Simulation summary

Formula & Symmetry & System & Functional & Remark & Result & measured \\
\hline
monoclinic TiSn$_{3}$Se$_{8}$ & P2/m, No. 10 & - & PBE+D3(BJ) & - & volume 24.4 Å³/atom & - \\
Ba4Al2TaNbO12 & I4/mmm & - & DFT (PBE) & doubtful & theoretical band gap 0.68 eV & - \\
Ag2LiCl2Br & P3m1 & (11-20) surface, 7.7 Å film & DFT (PBEsol) & - & mean distance to the nearest neighbour 2.435 Å; distance between the film's outermost nuclei 7.735 Å; shortest distance between two atoms 2.267 Å & - \\
orthorhombic NbMo & Cmmm, No. 65 & (010) surface plane, 18.2 Å slab & DFT (PBE) & doubtful: it includes the strain energy of another functional's geometry & surface energy 2.54 J/m2 & - \\
rhombohedral PtTe & R-3m, No. 166 & neutral Te antisite on the Pt site (Te$_{Pt}$), 28-atom supercell, Pt-rich conditions & MACE-MPA-0 (machine-learned potential) & doubtful: it includes the strain energy of another functional's geometry & defect formation energy 1.83 eV & - \\
hexagonal MnPtGa & P6$_{3}$/mmc, No. 194 & neutral Ga vacancy (V$_{Ga}$), 36-atom supercell, referenced to the pure elements & PET-OMat-S (machine-learned potential) & - & defect formation energy 1.44 eV & - \\
monoclinic WSSe & Cm, No. 8 & - & PBE+D3(BJ) & - & energy of formation -0.76 eV/atom & - \\
zinc blende GaN & F-43m, No. 216 & C-on-N substitution (C$_{N}$), 1 in every 16 substituted & DFT (r2SCAN) & - & theoretical widest gap near the Fermi level 2.039 eV; theoretical gap between filled and empty levels 0.000 eV & undoped GaN (zincblende, F-43m): band gap 3.23 eV (298 K) \\
orthorhombic NbWB$_{2}$ & Amm2, No. 38 & - & MACE-MPA-0 (machine-learned potential) & - & volume 11.0 Å³/atom & - \\
rock salt ZrN & Fm-3m, No. 225 & (110) surface plane, 11.4 Å slab & DFT (PBE) & - & surface energy 2.55 J/m2 & - \\
Si3CSn2 & Imm2 & (010) surface, 5.9 Å film & rSCAN & doubtful: it includes the strain energy of another functional's geometry & surface energy 1.03 J/m2 & - \\
ZrCuSi2 & P4/nmm & (100) surface, 7.4 Å film & DFT (PBEsol) & - & surface energy 2.13 J/m2 & - \\
SnGeSeTe & Pm & neutral Te-on-Sn antisite (next to 2 Se and 1 Te), 32-atom cell & rVV10 & - & theoretical gap between filled and empty levels 0.024 eV & - \\
AlTaO4 & Pbcn & (010) surface, 11.3 Å film & DFT (PBE) & - & ionization energy 7.01 eV & - \\
orthorhombic TiNiGe$_{2}$ & Pmn2$_{1}$, No. 31 & (100) surface plane, 3.9 Å slab & DFT (PBEsol) & - & density of states within about 0.2 eV of the Fermi level 0.637 states/eV per atom & - \\
TiAlO3 & R3c & - & MACE-MPA-0 (machine-learned potential) & - & energy of formation -2.98 eV/atom & - \\